DFT results

Calculations on a neutral missing Ge atom (v_Ge) in orthorhombic Ge1 I3 Tl1 (Cmcm) (pure-element reservoirs, 30-atom supercell) with r²SCAN (remark: doubtful) yield a formation energy E_f of 1.04 eV.

Calculations on a neutral missing Th atom (v_Th) in tetragonal S1 Si1 Th1 (I4/mmm) (pure-element reservoirs, 30-atom supercell) with r²SCAN (remark: doubtful) yield a formation energy E_f of 5.38 eV.

With GGA-PBEsol, we obtain for a neutral Cd-on-Zn antisite (site 2 of 2) in CdZnS2 (P3m1) (32-atom cell, from the pure elements) a formation energy E_f of 0.34 eV.

Calculations on a neutral Se interstitial in GeBiSbSe4 (R3m) (28-atom cell, from the pure elements) with r²SCAN (remark: doubtful: it includes the strain energy of another functional's geometry) yield a formation energy E_f of 1.50 eV.

With LDA, we obtain for a neutral Te-on-Ge antisite (site 4 of 4) in Ge4STe3 (Pm) (32-atom cell, from the pure elements) (remark: doubtful: it includes the strain energy of another functional's geometry) a formation energy E_f of 0.92 eV.

Calculations on a neutral In-on-Al antisite (site 3 of 3) in InGa2Al3As2P4 (P1) (36-atom cell, from the pure elements) with r²SCAN+D4 (remark: doubtful: it includes the strain energy of another functional's geometry) yield a formation energy E_f of 0.71 eV.

Calculations on a neutral Bi antisite on the Te site (Bi_Te) (next to 2 Bi and 1 Sb) in a sheet of Bi1 Sb1 Te3 (pure-element reservoirs, 20-atom supercell) with GGA-PBEsol yield a formation energy E_f of 1.04 eV.

With GGA-PBEsol, we obtain for a neutral missing Ge atom (v_Ge) in rhombohedral Ge1 Mg1 O6 Ti2 (R3) (pure-element reservoirs, 40-atom supercell) a formation energy E_f of -0.53 eV.

Calculations on a neutral missing Si atom (v_Si) (site 1 of 2) in monoclinic Ge1 N4 Si2 (P21/m) (pure-element reservoirs, 28-atom supercell) with PBE+D3 (remark: doubtful: it includes the strain energy of another functional's geometry) yield a formation energy E_f of 11.36 eV.

Calculations on a neutral missing N atom (v_N) (next to 2 Ge and 1 Si) in rhombohedral ordered Ge1.5Si1.5N4 (R3) (pure-element reservoirs, 28-atom supercell) with MS2 (remark: doubtful: it includes the strain energy of another functional's geometry) yield a formation energy E_f of 3.21 eV.

With GGA-PBE, we obtain for a neutral Mn antisite on the Co site (Mn_Co) in orthorhombic Co1 F4 Mn1 (Cmm2) (pure-element reservoirs, 24-atom supercell) (remark: doubtful) a formation energy E_f of -1.71 eV.

Calculations on a neutral Nb vacancy in WC-type NbN (P-6m2) (36-atom cell, Nb-rich) with GGA-PBE yield a formation energy E_f of 3.36 eV.

Calculations on a neutral Hg vacancy (14-fold site) in Hg (P6/mmm) (27-atom cell, from the pure elements) with GGA-PBE yield a formation energy E_f of 0.11 eV.

Calculations on a neutral missing N atom (v_N) in hexagonal Cu2 I1 N2 Sc1 (P-6m2) (pure-element reservoirs, 24-atom supercell) with GGA-PBEsol yield a formation energy E_f of -0.68 eV.

Calculations on a neutral N self-interstitial (N_i) in δ-MoN (P63mc) (molybdenum-rich, 32 atoms/cell) with GGA-PBEsol yield a formation energy E_f of 8.20 eV.

With LDA, we obtain for a neutral missing N atom (Va_N) in hexagonal Mo1 N2 V1 (P63/mmc) (pure-element reservoirs, 32-atom supercell) a formation energy E_f of 3.04 eV.

With GGA-PBE, we obtain for a neutral Sc interstitial in YSc2N3 (C2/m) (24-atom cell, from the pure elements) a formation energy E_f of 6.34 eV.

Calculations on a neutral In vacancy in Y2ScInN4 (I4/mmm) (32-atom cell, from the pure elements) with LDA (remark: doubtful: it includes the strain energy of another functional's geometry) yield a formation energy E_f of 4.33 eV.

With GGA-PBE, we obtain for a neutral Ge vacancy (next to 2 Ge and 2 Sn) in Si3Ge2Sn (Imm2) (30-atom cell, from the pure elements) a formation energy E_f of 1.47 eV.

With GGA-PBE, we obtain for a neutral missing In atom (v_In) (8-fold site) in rhombohedral Bi1 In5 (R-3m) (bismuth-rich, 24 atoms/cell) a formation energy E_f of 0.43 eV.

Calculations on a neutral Pd self-interstitial (Pd_i) in MnP-type PdSi (silicon-rich, 32 atoms/cell) with GGA-PBEsol yield a formation energy E_f of 2.44 eV.

With r²SCAN+rVV10, we obtain for a neutral missing W atom (v_W) (site 2 of 3) in tetragonal ordered W0.75Mo0.25O3 (P4mm) (pure-element reservoirs, 32-atom supercell) (remark: doubtful: it includes the strain energy of another functional's geometry) a formation energy E_f of 20.87 eV.

With MACE-MPA-0+D3(BJ) (machine-learned potential), we obtain for neutral Li at an interstitial site (Li_i) in trigonal ordered Sn0.2Si0.8C (P3m1) (pure-element reservoirs, 30-atom supercell) a formation energy E_f of 1.07 eV.

With GGA-PBE, we obtain for a neutral lattice vacancy (v_Ru) in face-centered cubic Ru (pure-element reservoirs, 27-atom supercell) a formation energy E_f of 2.50 eV.

Calculations on a neutral Ga antisite on the Y site (Ga_Y) in monoclinic Ga1 In2 N4 Y1 (Cm) (pure-element reservoirs, 32-atom supercell) with MACE-MPA-0+D3(BJ) (machine-learned potential) yield a formation energy E_f of 1.91 eV.

Calculations on neutral O at an interstitial site (O_i) in hexagonal S2 Sn1 Ta1 (P63/mmc) (pure-element reservoirs, 32-atom supercell) with SevenNet-l3i5 (machine-learned potential) yield a formation energy E_f of -2.02 eV.

With MACE-MPA-0 (machine-learned potential), we obtain for a neutral Al antisite on the In site (Al_In) (7-fold site) in monoclinic Al1 Ga1 In2 O6 (Cm) (pure-element reservoirs, 30-atom supercell) a formation energy E_f of -3.44 eV.

Calculations on a neutral Ga self-interstitial (Ga_i) in rhombohedral Al2 Ga1 In1 O6 (R3) (pure-element reservoirs, 40-atom supercell) with MACE-MPA-0+D3(BJ) (machine-learned potential) yield a formation energy E_f of 5.52 eV.

With GGA-PBEsol, we obtain for a neutral N vacancy in AlBNP (P3m1) (under -1% of biaxial strain in the (0001) plane (on the ordered crystal's own axes), 36-atom cell, from the pure elements) (remark: doubtful: it includes the strain energy of another functional's geometry) a formation energy E_f of 4.72 eV.

Calculations on a neutral missing P atom (v_P) in tetragonal ordered InP0.5As0.5 (P-4m2) (pure-element reservoirs, 32-atom supercell) with GGA-PBE (remark: doubtful: it includes the strain energy of another functional's geometry) yield a formation energy E_f of 1.94 eV.

With LDA, we obtain for a neutral missing P atom (v_P) (site 1 of 2) in tetragonal Ga4 N1 P3 (P-4m2) (pure-element reservoirs, 32-atom supercell) (remark: doubtful: it includes the strain energy of another functional's geometry) a formation energy E_f of 2.99 eV.

Calculations on a neutral Sc antisite on the In site (Sc_In) (site 1 of 3) in trigonal ordered Sc0.5In0.5N (P3m1) (pure-element reservoirs, 36-atom supercell) with r²SCAN yield a formation energy E_f of -4.34 eV.